PBE gives tetragonal ordered MgSe0.25Te0.75 (P-4m2, No. 115) a calculated E_g (direct) of 2.229 eV.